individual Nb adatom on top of the second pseudomorphic Nb layer on W(110) by r2SCAN+rVV10 (remark: functionals disagree on its spin; the added element's arrangement is assumed) => d(ad–Nb), shortest, most stable site 2.57 Å, perpendicular height over the clean surface's highest atom, in the most favorable site 1.91 Å, net atomic charge from Bader analysis at the most stable site -0.02 e, absolute value of the Hirshfeld-projected spin moment on the adatom, most stable site 1.36 μB
single Mo adatom on one layer of pseudomorphic Nb on Ta(110) by r2SCAN+rVV10 (remark: the added element's arrangement is assumed) => d(ad–Nb), shortest, most stable site 2.40 Å, perpendicular height over the clean surface's highest atom, in the most favorable site 1.63 Å, net atomic charge from Bader analysis at the most stable site -0.51 e, absolute value of the Hirshfeld-projected spin moment on the adatom, most stable site 0.00 μB